Computed values

Q: What does r²SCAN give for CsKTiF₆ (space group P312, trigonal)?
A: The ρ_calc is 2.834 g/cc, the ⟨d_NN⟩ is 2.087 angstrom, the cell length a is 6.255 angstrom and the ⟨d_NN⟩ (Ti site, 6-fold coordination) is 1.877 angstrom.

Q: What does r²SCAN give for Y₂HfN (space group Immm, orthorhombic)?
A: The ρ_calc is 6.954 g/cc, the ⟨d_NN⟩ is 2.308 angstrom, the cell length a is 3.581 angstrom, the unit cell dimension b is 4.357 angstrom, the lattice constant c is 11.34 angstrom and the ⟨d_NN⟩ (Y site, 2-fold coordination) is 2.437 angstrom.